{"compound": "IrPd3Si4", "space_group": "Pm", "system": "+3% uniaxial strain along [001], other dimensions held", "method": "MACE-MPA-0 (machine-learned potential)", "energy relative to the unstrained structure [meV/atom]": 9.849, "uniaxial stress (+ tensile, − compressive) [GPa]": 6.835}
{"compound": "Al1 As1 B2 P2", "space_group": "#156", "system": "uniaxial strain ε = -1.2% along [0001]", "method": "TPSS", "energy relative to the unstrained structure [meV/atom]": 1.965, "uniaxial stress (+ tensile, − compressive) [GPa]": -3.396}
{"compound": "Co3 Fe5 Pt2", "space_group": "#123", "system": "(001) in-plane biaxial strain of -3%", "method": "MACE-MPA-0 (machine-learned potential)", "energy relative to the unstrained structure [meV/atom]": 11.93, "mean biaxial stress (tension positive) [GPa]": -4.996}
{"compound": "InGaAlP3", "space_group": "P3m1", "system": "+0.75% biaxial strain in the (11-20) plane", "method": "GFN1-xTB (tight binding)", "energy relative to the unstrained structure [meV/atom]": 1.083, "mean biaxial stress (tension positive) [GPa]": 1.000}
{"compound": "Co1 Ni1 Si4", "space_group": "#12", "system": "uniaxial strain ε = -1.5% along [001]", "method": "PET-MAD-S 1.6 (machine-learned potential)", "energy relative to the unstrained structure [meV/atom]": 2.091, "uniaxial stress (+ tensile, − compressive) [GPa]": -3.470}
{"compound": "ordered Ga₀.₇₅Al₀.₂₅N", "space_group": "#215", "system": "uniaxial strain ε = -1% along [111]", "method": "PET-OMAD-S (machine-learned potential)", "energy relative to the unstrained structure [meV/atom]": 1.256, "uniaxial stress (+ tensile, − compressive) [GPa]": -3.538}
{"compound": "O7 Sc1 Si2 Y1", "space_group": "#5", "system": "(001) in-plane biaxial strain of -1.5%", "method": "PET-OMat-S (machine-learned potential)", "energy relative to the unstrained structure [meV/atom]": 3.768, "mean biaxial stress (tension positive) [GPa]": -3.249}
{"compound": "ordered CdS₀.₄Se₀.₂Te₀.₄", "space_group": "#160", "system": "(0001) in-plane biaxial strain of -1%", "method": "PBEsol", "energy relative to the unstrained structure [meV/atom]": 1.767, "mean biaxial stress (tension positive) [GPa]": -0.821}
{"compound": "C2 Si1 Ta1", "space_group": "#156", "system": "(0001) in-plane biaxial strain of +2.25%", "method": "MACE-MPA-0 (machine-learned potential)", "energy relative to the unstrained structure [meV/atom]": 12.32, "mean biaxial stress (tension positive) [GPa]": 6.867}
{"compound": "Mo1 Na2 O4", "space_group": "#227", "system": "uniaxial strain ε = +1% along [001]", "method": "PET-OMat-S (machine-learned potential)", "energy relative to the unstrained structure [meV/atom]": 0.304, "uniaxial stress (+ tensile, − compressive) [GPa]": 0.692}
{"compound": "Sr2HfTiO6", "space_group": "Amm2", "system": "+3% shear strain between [001] and [100]", "method": "PBEsol", "energy relative to the unstrained structure [meV/atom]": 2.998, "stress in shear [GPa]": 2.474}
{"compound": "F6 Li2 Sn1", "space_group": "#162", "system": "uniaxial ε_[112̄0] = +1%, ε⊥ = 0", "method": "r2SCAN", "energy relative to the unstrained structure [meV/atom]": 0.358, "uniaxial stress (+ tensile, − compressive) [GPa]": 1.086}